DFT results

| compound | space group | theory | result |
|---|---|---|---|
| BaSrZnSe₃ | #62 | r2SCAN+rVV10 shifted to the HSE06 gap | static refractive index n(0) 2.36; electronic dielectric constant 5.55; refractive index at a wavelength of 589 nm 2.49; optical anisotropy Δn in the long-wavelength limit 0.005; Δn at 589 nm 0.008; reciprocal dispersive power 13 |
| LiYbSb | #62 | r²SCAN | Yb 5d PDOS at EF (states/eV/Yb atom) 0.083; Yb 4f PDOS at EF (states/eV/Yb atom) 0.66; Sb 5s PDOS at EF (states/eV/Sb atom) 0.001; Sb 5p PDOS at EF (states/eV/Sb atom) 0.028 |